{"compound": "RbKFe2F6", "space_group": "P4/mmm", "method": "PBE+U", "volume [A^3/atom]": 14.9}
{"compound": "Mn3Fe5", "space_group": "Cmm2", "system": "at 12 GPa", "method": "PET-OMat-S (machine-learned potential)", "volume [A^3/atom]": 10.3}
{"compound": "TiTa2V5C4", "space_group": "P3m1", "system": "-1.5% biaxial strain in the (0001) plane", "method": "DFT (PBE)", "volume [A^3/atom]": 11.8}
{"compound": "MgCdSSe", "space_group": "P3m1", "system": "+1.2% uniaxial strain along [11-20]", "method": "PET-OMAD-S (machine-learned potential)", "volume [A^3/atom]": 25.4}